Simulation summary

Formula & Case & Method & Remark & Mean optical permittivity \\
\hline
tetragonal (P42/nmc) Hf0.5Zr0.5O2 & clamped to the polar phase's (011) plane at -3% biaxial strain, in its own lowest orientation, one quasi-random Hf16Zr16O64 cell & DFT-LDA & not checked against measurements; the tetragonal cell is distorted, and is tetragonal only on average & 5.08 \\
t-phase HfO$_{2}$ (P42/nmc) with 6.25% In (cation-site basis) and 1.56% compensating O vacancies (O-site basis) & on a (111) polar-phase template at +2% epitaxial strain, in its own energetically favored orientation, one Hf$_{30}$In$_{2}$O$_{63}$ quasirandom configuration & r2SCAN meta-GGA & not checked against measurements; the tetragonal cell is distorted, and is tetragonal only on average & 4.63 \\
(La, Ta)-codoped t-HfO$_{2}$ (P42/nmc) with dopants on 3.12% and 3.12% of cation sites, respectively & σ = 0, single SQS configuration, Hf$_{30}$LaTaO$_{64}$ & r2SCAN+rVV10 & not checked against measurements; the tetragonal cell is distorted, and is tetragonal only on average & 4.77 \\
tetragonal (P42/nmc) HfO2 with Al on 6.25% of the cation sites and compensating vacancies on 1.56% of the O sites & clamped to the polar phase's (001) plane at -1% biaxial strain, in its own lowest orientation, one quasi-random Hf30Al2O63 cell & r2SCAN+rVV10 & not checked against measurements; the tetragonal cell is distorted, and is tetragonal only on average & 4.63 \\
Ce-doped t-ZrO$_{2}$ (P42/nmc, 6.25% Ce on cation sites) & on a (111) polar-phase template at +3% epitaxial strain, in its own energetically favored orientation, one Zr$_{30}$Ce$_{2}$O$_{64}$ quasirandom configuration & r2SCAN meta-GGA & not checked against measurements; the tetragonal cell is distorted, and is tetragonal only on average & 5.14 \\
tetragonal (P42/nmc) Hf0.5Zr0.5O2 with W on 6.25% of the cation sites and compensating vacancies on 3.12% of the cation sites & stress-free, one quasi-random Zr15Hf14W2O64 cell & DFT (PBEsol) & not checked against measurements; the tetragonal cell is distorted, and is tetragonal only on average & 5.37 \\
monoclinic (P21/c) ZrO2 with Be on 3.12% of the cation sites and compensating vacancies on 1.56% of the O sites & stress-free, one quasi-random Zr31BeO63 cell & DFT-LDA & not checked against measurements & 5.21 \\